Computed values

C12H8FeN2 in P21/m was studied in r2SCAN+rVV10, where its nearest neighbours (H–C) equals 1.08 Å, its nearest neighbours (N–C) equals 1.16 Å, its nearest neighbours (C–C) equals 1.41 Å and its nearest neighbours (Fe–C) equals 2.01 Å. Within DFT-r2SCAN, intermetallic Co3Cu2Al8 in Cmmm is found to have a mean Bader basin volume (Co) of 23.7 Å³, a mean Bader basin volume (Cu) of 24.8 Å³ and a mean Bader basin volume (Al) of 7.8 Å³. Within r2SCAN+U, Y2CrSbO7 in Imma is found to have a hole mass (along a) of 1.4 m_e, a hole mass (along c) of 2.0 m_e and a hole mass (along b) of 3.4 m_e. Within DFT-r2SCAN, MgIn2O4 in Imma is found to have a distance to the next valence band of 0.00 eV. RbBiZnO3 (rubidium bismuth zinc oxide) in P21/m was studied in DFT-r2SCAN, where its electron mass (along b) equals 0.39 m_e, its electron mass (at 2° from the normal to the ab plane) equals 0.75 m_e and its electron mass (at 2° from a) equals 17 m_e. Within DFT-r2SCAN, Er3CoGaS7 (erbium cobalt gallium sulfide) in P63 (remark: 4f levels left out) is found to have a calculated band gap of 0.70 eV. Within DFT-r2SCAN, intermetallic Zr2WPt in P4/mmm is found to have a unscreened plasma energy of free electrons of 4.79 eV, a least unscreened plasma energy over polarisations of 4.14 eV, a lowest plasmon of 12.78 eV, a sunlight absorbed by an opaque piece of 39 %, a daylight through a 10 nm film of 14 % and a width of hyperbolic range of 0.00 eV. Within DFT-r2SCAN, Ti2CuN (titanium copper nitride) in Cmcm is found to have an absorption of a small sphere in water (400 to 700 nm) of 16 μm²/μm³ and an absorption of a small sphere in water (700 to 1350 nm) of 4.9 μm²/μm³.